DFT results

Crystal; Space group; System; Method; Lattice constant a [Å]; Lattice constant c [Å]; Mean distance from the doped site to its 6 nearest neighbours [Å]; Change in volume per atom [%]
NbWS2Se2; P-6m2; Sb substituting for Nb, 1 in 4; PBE+D3(BJ); 3.238; 12.99; 2.824; 2.960